Within LDA, In2Ga4P2SbAs3 (P1) is found to have an energy of mixing from InGa2PAs2 and InGa2PSb2 in the Imm2 structure of 8.543 meV/atom.
In<sub>2</sub>Ga<sub>4</sub>P<sub>2</sub>Sb<sub>3</sub>As (P1) was studied in LDA, where its energy of mixing from InGa2PAs2 and InGa2PSb2 in the Imm2 structure equals 7.822 meV/atom.